First-principles data

RuH2(CO)2 → RuH2(CO) + CO (gas phase) / ωB97M-V//ωB97X-D3(BJ) (remark: not checked against measurements) / bond dissociation energy at 0 K 1.59 eV
HCHO adsorbed on Ru(10-15) / optB88-vdW//rev-vdW-DF2 (remark: the same calculation in rev-vdW-DF2 missed its lab check) / adsorption energy (negative if bound) -1.79 eV / formation energy (against CH4(g), H2O(g) and H2(g)) 0.48 eV
the gas-phase oxidative addition Rh(acac)(cod) + Si2H6 → Rh(SiH3)2(acac)(cod), acac: acetylacetonate, cod: 1,5-cyclooctadiene / r2SCAN-D4//ωB97X-D3(BJ) (remark: the same calculation in ωB97M-V missed its lab check on transition metals' reaction enthalpies) / reaction enthalpy at 298 K -34.5 kJ/mol
reaction Ti(CH3CH(CH3)O)* → Ti(CH3C(CH3)O)* + H* on Al-terminated γ-TiAl(110) / r2SCAN+rVV10//rev-vdW-DF2 (remark: this method puts whole depositions too far uphill; the energy of spin polarization is rev-vdW-DF2's; the slab's lower magnetic state isn't used) / reaction energy (each species adsorbed separately) -0.04 eV
aluminum nitride AlN in P63mc, hexagonal, Te substituting for N at the I2 intrinsic stacking fault on (0001), charge state +1 / HSE06 on r2SCAN geometries (remark: not checked against measurements) / segregation energy (on the site nearest the fault plane, negative if bound, from the side of the polar fault on which the guest's energy is lower) -0.171 eV
gaseous InHI2, name: hydridodiiodoindium / CCSD(T)//ωB97X-D3(BJ) (remark: not checked against measurements; probably a little low, as the bonds to iodine come out too short) / vertical electron affinity 0.66 eV / anion vertical detachment energy 2.60 eV
alpha-cristobalite SiO2 (101) surface, single silanol coverage 4.9 /nm², reaction O-Co(C5H5)* + H2O → O-Co(OH)* + CpH (co-reactant's ligand exchange; following O-H* + CoCp2 → O-Co(C5H5)* + CpH; the grafted Co is bonded to one O and one OH of the surface), 1.63 nm² surface cell / r2SCAN+rVV10 (remark: the reference surface isn't in its lowest form; the reference surface relaxed to a lower form) / length of the new Co-O bond in the product 1.78 Å
cadmium-doped tetragonal ZrO2 (space group P42/nmc) with Cd on 3.12% of its cation sites and compensating vacancies on 1.56% of its O sites, zero stress, one Zr31CdO63 special quasirandom structure (SQS) / DFT-LDA (remark: the same calculation in r2SCAN+rVV10 missed its lab check) / energy relative to the polar Pca21 phase 0.5 meV per formula unit
Al(111) surface carrying 14.5 adsorbed chlorine atoms per nm², with no termination before adsorption, removal of one surface atom as AlCl(g), 0.83 nm² surface cell / RPBE//r2SCAN+rVV10 (remark: not checked against measurements; a rebuilt layer, which a real surface needn't reach; an upper bound) / removal energy (at the easiest site found, with any ligands taken from the surface) 1.87 eV
LaMgGa intermetallic in P-62m, hexagonal, r²SCAN geometry / r²SCAN / product ρλ of resistivity and mean free path (constant mean free path, along a) 192 ×10⁻¹⁶ Ω m² / product ρλ of resistivity and mean free path (constant mean free path, along c) 89.1 ×10⁻¹⁶ Ω m² / product ρλ of resistivity and mean free path (constant mean free path, from the conductivity's mean over directions) 138 ×10⁻¹⁶ Ω m²
indium arsenide InAs, lithium dopant on an indium site, [defect] = 1×10²⁰ cm⁻³, q = -2, ignoring scattering from mobile carriers / PBEsol (partly with r2SCAN force constants) + T-matrix and Boltzmann transport (remark: the same calculation in r2SCAN missed its lab check on dopants that give free carriers; the defect's scattering is probably a little low; the change in the bonds probably reaches beyond the atoms calculated; the host's gap nearly or wholly closes in this functional) / lattice thermal conductivity at 300 K (free paths limited by boundaries to 20 nm) 2.30 W/(m K) / lattice thermal conductivity at 300 K (free paths limited by boundaries to 100 nm) 3.95 W/(m K) / lattice thermal conductivity at 300 K (free paths limited by boundaries to 1000 nm) 6.62 W/(m K)
scandium nitride ScN in Fm-3m, cubic, γ-line for a rigid shift of 1/6[-1-12] on the (111) plane / r²SCAN (remark: not checked against measurements) / unstable stacking fault energy (relaxed only along the normal) 2137 mJ/m² / fraction of the slip at the energy's maximum (relaxed only along the normal) 0.95 / greatest restoring stress (relaxed only along the normal) 20.45 GPa / fault energy after the whole slip (relaxed only along the normal) 2136 mJ/m²
cadmium sulfide CdS in P63mc, hexagonal, Zn substituting for Cd at the I2 intrinsic stacking fault on (0001), charge state 0 / r²SCAN / Bader charge of Zn (on the site nearest the fault plane) 0.98 e / distance from Zn to its nearest atom (on the site nearest the fault plane) 2.37 Å / Bader charge of Zn (far from the fault) 0.99 e / distance from Zn to its nearest atom (far from the fault) 2.369 Å / relaxation volume (far from the fault) -13.1 Å³
wurtzite AlN(0001) capacitor with short-circuited Ta(110) electrodes, single-domain slab with 8 cation planes, bcc tantalum strained to fit it, atomically abrupt interfaces / LDA on r2SCAN+rVV10 geometries (remark: the same calculation in HSE06 missed its lab check) / electron barrier (interface that the polarization points away from) 1.83 eV / electron barrier (interface that the polarization points toward) 2.34 eV / hole barrier (interface that the polarization points away from) 2.51 eV / hole barrier (interface that the polarization points toward) 2.00 eV
gaseous [Al(NMe2)3]2, name: tris(dimethylamido)aluminium dimer / ωB97M-V//ωB97X-D3(BJ) / vertical ionization energy 7.37 eV
rutile GeO2, zinc dopant on a germanium site, atoms exchanged with reservoirs of the pure elements / rev-vdW-DF2 with HSE06 band edges (remark: not checked against measurements) / formation energy with Fermi level in mid gap 3.75 eV / most stable charge with Fermi level in mid gap -2 e
amorphous Si3N4 slab terminated by F (4.3 per nm²) and NH (4.3 per nm²), reaction F* + HfCp(NMe2)3 → NMe2* + Hf(C5H5)F(NMe2)2 (HfCp(NMe2)3 = (cyclopentadienyl)tris(dimethylamido)hafnium), 1.16 nm² supercell / r2SCAN+rVV10 (remark: its edge-sharing tetrahedra may be unusually reactive; one patch of a glass that a learned potential made; the product isn't quite the equation's; the slab has a lower form) / length of the new N-Si bond in the product 1.70 Å
amorphous indium-gallium oxide (1:5 In:Ga), O atom (neighbours Ga at 1.78 Å (which has 3 O), Ga at 1.91 Å (4 O), Ga at 2.11 Å (5 O); 2.77 Å from the defect) at an O vacancy holding two H (charge +1; as H2; the missing O was bonded to 1 In and 2 Ga; nearest metals Ga at 1.9 Å, Ga at 2.2 Å, In at 2.4 Å, Ga at 3.3 Å and Ga at 3.6 Å) / LAK on r2SCAN geometries (remark: not checked against measurements; a learned potential made the glass; this form is never the stable one in HSE06) / isotropic ¹⁷O hyperfine coupling -17.7 MHz / principal ¹⁷O hyperfine value (smallest in size) -11.8 MHz / principal ¹⁷O hyperfine value (middle in size) -11.9 MHz / principal ¹⁷O hyperfine value (largest in size) -29.5 MHz
clean GaAs(001)(2×4)-β2, reaction PH2C(CH3)3(g) → PHC(CH3)3* + H* (dissociative adsorption; PHC(CH3)3 goes to the Ga atom and H to the As atom) at a threefold atom at the trench's edge and the dimer atom that it bears (bare Ga and bare As), 2.55 nm² surface cell / r2SCAN+rVV10 / P-Ga distance at the transition state (a bond that the reaction forms) 2.36 Å / H-As distance at the transition state (a bond that the reaction forms) 1.77 Å / P-H distance at the transition state (a bond that the reaction breaks) 1.79 Å / lower bound on the transition state's imaginary frequency 728 cm-1
NH2NH(a) → NH2N(a) + H(a) on the Mo(111) facet / optB88-vdW//rev-vdW-DF2 (remark: the same calculation in rev-vdW-DF2 missed its lab check) / activation barrier from the adsorbed reactant 1.17 eV
4H-SiC, lead dopant on a carbon site, 4H polytype, hexagonal C site, neutral charge state, orientationally averaged / PBEsol (partly with r2SCAN force constants) + T-matrix and Boltzmann transport (remark: the same calculation in r2SCAN missed its lab check; rough, as it's largely extrapolated to long waves; from a small supercell, whose images affect the defect strongly) / lattice thermal conductivity at 300 K (1e21 defects/cm³) 29.5 W/(m K)
As in place of one Ir atom 4.6 Å below the stepped Ir(211) surface / rev-vdW-DF2 / height of As above the clean surface's top atoms -4.59 Å / displacement of As from the lattice site 0.01 Å / distance from As to the nearest Ir 2.71 Å / Bader charge of As 0.37 e / largest displacement of a host atom 0.05 Å
single Cu interstitial in a-C:H with 36% H content, ensemble mean over amorphous models, lowest-energy site in each / r2SCAN+rVV10 on r2SCAN geometries (remark: not checked against measurements; the glass is a bond-switching model) / transition level above valence band (+1/0) 0.73 eV / transition level above valence band (0/-1) 2.19 eV
pristine MgO(100) after adsorption of 2.8 HCl/nm², 1.41 nm² surface cell / rev-vdW-DF2//r2SCAN+rVV10 (remark: a rebuilt layer, which a real surface needn't reach) / shift of the vacuum level from the unmodified surface (against the potential deep in the slab) 1.54 eV
individual Cs atom on free-standing graphene with a pore-6 defect (six atoms of one ring removed), its 6 edge atoms each decorated with a single H, relaxed adsorption geometry / r2SCAN+rVV10 / Bader charge of Cs 0.90 e / Hirshfeld moment of Cs 0.00 μB / net spin moment 0 μB / shortest Cs-C distance 3.19 Å
scandium silicide ScSi in Cmcm, orthorhombic, vacancy on the scandium sublattice / RPBE + dilute-defect thermodynamics with r2SCAN vibrations (remark: the same calculation in r2SCAN missed its lab check on diffusion in compounds) / log10 of the equilibrium concentration per lattice site at 400 °C (stoichiometric crystal) -13.8 / log10 of the equilibrium concentration per lattice site at 400 °C (0.2 at.% excess Sc) -25.3 / log10 of the equilibrium concentration per lattice site at 400 °C (0.2 at.% excess Si) -6.3
COOH/Rh(111) / rev-vdW-DF2 / net Bader charge on the adsorbate -0.24 e / work function change on adsorption (one adsorbate per 1.01 nm²) 0.05 eV / highest harmonic wavenumber of the adsorbate 3554 cm-1
single Cu adatom at a B-type step on Cu(111) with Zn in every other edge site / transition-state theory on r2SCAN+rVV10 (remark: this method missed its lab check on barriers; the added element's arrangement is assumed; the prefactor is assumed, and may be tenfold off) / rate per path of descending the step by exchange (25 °C) 1.2e+10 s⁻¹ / rate per path of descending the step by exchange (100 °C) 3.4e+10 s⁻¹
Cl-covered Si0.5Ge0.5(100) surface (2×1, 1 Cl on each dimer atom), etch step (*Ge)(*Si)(*SiCl)GeCl + HCl(g) → (*Si)(*SiCl)GeCl2 + *GeH (HCl breaking the Ge-Ge back bond), at the Ge that starts bonded to Cl at 2.16, Si at 2.40, Si at 2.47 and Ge at 2.44 Å, whose 2.44 Å bond breaks, 1.22 nm² cell / HSE06-D3(BJ)//r2SCAN+rVV10 (remark: r2SCAN+rVV10 missed its lab check on barriers; a lower path may exist; one random arrangement of the alloy) / activation barrier (from the adsorbed state) 2.03 eV / transition-state energy (relative to the separated reactants) 1.85 eV / reverse barrier 1.22 eV / overall barrier (largest rise from any state to a later one) 2.03 eV
clean alpha-Al2O3 (0001), ordered monolayer of the phosphonic acid C11H23O3P (R-PO(OH)2 → RPO3H* + H*, R = undec-10-enyl, H* on a surface anion), molecules packed at 3.41 per nm², 2 to a cell / optB88-vdW on rev-vdW-DF2 geometries (remark: this kind of calculation missed its lab check; such changes were mostly too negative; protons moved, so the layer isn't quite the equation's product; includes a rearrangement of the surface) / change in work function on coating (the step in the vacuum level, with no band bending) 0.66 eV
AlCp adsorbed on Al-terminated RuAl(100) / optB88-vdW//rev-vdW-DF2 (remark: the same calculation in rev-vdW-DF2 missed its lab check) / formation energy (against AlCp(g)) -0.91 eV / formation energy (against Al(s), CH4(g) and H2(g)) 5.68 eV
reaction of H2O with Si(OH)(PH2)(SiH3)2 in water to give Si(OH)2(PH2)(SiH3) and SiH4, non-ionized species at 1 mol·L⁻¹ in pure water, solvent not modeled explicitly / ωB97M-V/SMD//B3LYP-D4 (remark: checked against only a few measurements) / Gibbs energy of reaction at 25 °C -107.1 kJ/mol / electronic energy of reaction -91.9 kJ/mol